compound	symmetry	system	method	remark	result
khatyrkite (CuAl2)	-	substitutional scandium on the aluminum site	PBEsol	not checked against measurements	hydrostatic strain-induced shift in formation energy at ΔV/V = -1.5% 58 meV; hydrostatic strain-induced shift in formation energy at ΔV/V = +1.5% -55 meV; strain-induced change in formation energy, (001) biaxial strain of -2% 12 meV; strain-induced change in formation energy, (001) biaxial strain of +2% -30 meV; strain-induced shift in formation energy, uniaxial stress along [100], ε = -1% -2 meV; strain-induced shift in formation energy, uniaxial stress along [100], ε = +1% -2 meV
beta-Ga2O3	C2/m, No. 12	substitutional sodium on the gallium site, most stable geometry for each charge state	HSE06	not checked against measurements	hydrostatic strain-induced shift in formation energy for charge state q = -2 at ΔV/V = -1.5%, with E_F at the valence band maximum 160 meV; hydrostatic strain-induced shift in formation energy for charge state q = -2 at ΔV/V = +1.5%, with E_F at the valence band maximum -165 meV; E_form(ε_biax = -2%) − E_form(ε_biax = 0), (001) plane, q = -2, E_F = E_V 274 meV; E_form(ε_biax = +2%) − E_form(ε_biax = 0), (001) plane, q = -2, E_F = E_V -552 meV; strain-induced shift in formation energy for charge state q = -2 with E_F at the valence band maximum, uniaxial stress along [100], ε = -1% 28 meV; strain-induced shift in formation energy for charge state q = -2 with E_F at the valence band maximum, uniaxial stress along [100], ε = +1% -36 meV
c-Si	-	germanium in an interstitial position, most stable geometry for each charge state	HSE06	-	hydrostatic strain-induced shift in formation energy for charge state q = +2 at ΔV/V = -1.5%, with E_F at the valence band maximum 154 meV; hydrostatic strain-induced shift in formation energy for charge state q = +2 at ΔV/V = +1.5%, with E_F at the valence band maximum -149 meV; strain-induced change in formation energy of the defect in charge state +2 with the Fermi level at the valence band maximum, most favourable orientation, (001) biaxial strain of -2% 443 meV; strain-induced change in formation energy of the defect in charge state +2 with the Fermi level at the valence band maximum, most favourable orientation, (001) biaxial strain of +2% 81 meV; ΔE_form (-1% strain, uniaxial stress ∥ [110], q = +2, E_F at VBM, most stable orientation) 206 meV; ΔE_form (+1% strain, uniaxial stress ∥ [110], q = +2, E_F at VBM, most stable orientation) 18 meV
sapphire (Al2O3)	-	substitutional silicon on the aluminum site paired with an oxygen interstitial, most stable geometry for each charge state	HSE06	not checked against measurements	hydrostatic strain-induced shift in formation energy for charge state q = -3 at ΔV/V = -1.5%, with E_F at the valence band maximum 511 meV; hydrostatic strain-induced shift in formation energy for charge state q = -3 at ΔV/V = +1.5%, with E_F at the valence band maximum -518 meV; E_form(ε_biax = -2%) − E_form(ε_biax = 0), (001) plane, q = -3, E_F = E_V 1214 meV; E_form(ε_biax = +2%) − E_form(ε_biax = 0), (001) plane, q = -3, E_F = E_V -1866 meV; ΔE_form (-1% strain, uniaxial stress ∥ [100], q = -3, E_F at VBM, most stable orientation) 250 meV; ΔE_form (+1% strain, uniaxial stress ∥ [100], q = -3, E_F at VBM, most stable orientation) -352 meV
3C-SiC	-	substitutional gallium on the silicon site, most stable geometry for each charge state	HSE06	not checked against measurements	change in defect formation energy at -1.5% volumetric strain under hydrostatic deformation, charge state 0 99 meV; change in defect formation energy at +1.5% volumetric strain under hydrostatic deformation, charge state 0 -98 meV; formation energy relative to the unstrained crystal at -2% biaxial strain in the (001) plane, most stable orientation, defect charge 0 105 meV; formation energy relative to the unstrained crystal at +2% biaxial strain in the (001) plane, most stable orientation, defect charge 0 -218 meV; formation energy at -1% strain under [110] uniaxial stress relative to the unstrained crystal, charge state 0, energetically most favourable orientation 11 meV; formation energy at +1% strain under [110] uniaxial stress relative to the unstrained crystal, charge state 0, energetically most favourable orientation -67 meV
monoclinic ZrO2	P21/c	Ti on Zr's site, in its lowest form at each charge	HSE06	the supercell may bias an open shell's anisotropy; not checked against measurements	hydrostatic strain-induced shift in formation energy for charge state q = -2 at ΔV/V = -1.5%, with E_F at the valence band maximum 59 meV; hydrostatic strain-induced shift in formation energy for charge state q = -2 at ΔV/V = +1.5%, with E_F at the valence band maximum -26 meV; E_form(ε_biax = -2%) − E_form(ε_biax = 0), (001) plane, q = -2, E_F = E_V 266 meV; E_form(ε_biax = +2%) − E_form(ε_biax = 0), (001) plane, q = -2, E_F = E_V -196 meV; strain-induced shift in formation energy for charge state q = -2 with E_F at the valence band maximum, uniaxial stress along [100], ε = -1% 90 meV; strain-induced shift in formation energy for charge state q = -2 with E_F at the valence band maximum, uniaxial stress along [100], ε = +1% -87 meV
monoclinic indium gallium zinc oxide InGaZnO4	P2/m, No. 10	indium interstitial, ordered cation distribution, stable (not metastable) configuration for each charge state	HSE06	not checked against measurements	hydrostatic strain-induced shift in formation energy for charge state q = +3 at ΔV/V = -1.5%, with E_F at the valence band maximum 518 meV; hydrostatic strain-induced shift in formation energy for charge state q = +3 at ΔV/V = +1.5%, with E_F at the valence band maximum -499 meV; E_form(ε_biax = -2%) − E_form(ε_biax = 0), (001) plane, q = +3, E_F = E_V -432 meV; E_form(ε_biax = +2%) − E_form(ε_biax = 0), (001) plane, q = +3, E_F = E_V 446 meV; strain-induced shift in formation energy for charge state q = +3 with E_F at the valence band maximum, uniaxial stress along [100], ε = -1% -20 meV; strain-induced shift in formation energy for charge state q = +3 with E_F at the valence band maximum, uniaxial stress along [100], ε = +1% 12 meV
B4 ZnO	-	substitutional copper on the zinc site, most stable geometry for each charge state	HSE06	not checked against measurements	change in defect formation energy at -1.5% volumetric strain under hydrostatic deformation, charge state 0 -3 meV; change in defect formation energy at +1.5% volumetric strain under hydrostatic deformation, charge state 0 2 meV; change in defect formation energy at -2% biaxial strain in the (001) plane for charge state 0 33 meV; change in defect formation energy at +2% biaxial strain in the (001) plane for charge state 0 -40 meV; formation energy at -1% strain under [100] uniaxial stress relative to the unstrained crystal, charge state 0, energetically most favourable orientation 3 meV; formation energy at +1% strain under [100] uniaxial stress relative to the unstrained crystal, charge state 0, energetically most favourable orientation -8 meV